First-principles data

Calculations on Zn4Ni15Ta [P4/mmm, tetragonal] with r²SCAN yield a magnetisation of 0.27 T and a spin polarisation at Fermi level of -60 %.